Sr4Mg2B3C9O15N9 (R3) / hybrid DFT (HSE06) / calculated band gap E_g 5.91 eV